Simulation summary

DFT (r2SCAN) gives Ti2CoIr2CuIn2 (P-4m2) an elastic constant C11 of 278 GPa, an elastic constant C12 of 107 GPa, an elastic constant C13 of 161 GPa, an elastic constant C33 of 220 GPa, an elastic constant C44 of 85.2 GPa and an elastic constant C66 of 31.6 GPa.

DFT (r2SCAN) predicts that InGeO3 (#162) has an elastic constant C11 of 223 GPa, an elastic constant C12 of 90.8 GPa, an elastic constant C13 of 71.5 GPa, an elastic constant C33 of 151 GPa, an elastic constant C44 of 33.5 GPa and an elastic constant C15 of -9.1 GPa.

r2SCAN+rVV10 gives Ba2MgPd2Al (Ibam) an elastic constant C11 of 46.8 GPa, an elastic constant C12 of 16.1 GPa, an elastic constant C13 of 26.4 GPa, an elastic constant C22 of 17.1 GPa, an elastic constant C23 of 16.4 GPa and an elastic constant C33 of 36.0 GPa.

DFT (r2SCAN) predicts that ZrAu4Al3 (#166) has an elastic constant C11 of 225 GPa, an elastic constant C12 of 121 GPa, an elastic constant C13 of 111 GPa, an elastic constant C33 of 145 GPa, an elastic constant C44 of 21.4 GPa and an elastic constant C14 of -25.9 GPa.